Computed values

PBEsol predicts that Cd4Sn3GeAs8 in I-4m2 has an energy of mixing from CdGeAs2 and CdSnAs2 in the P-4m2 structure of 4.331 meV/atom.
PET-OMAD-S (machine-learned potential) predicts that Cd2SnGeAs4 in P-42m has an energy of mixing from CdGeAs2 and CdSnAs2 in the P-4m2 structure of 0.870 meV/atom.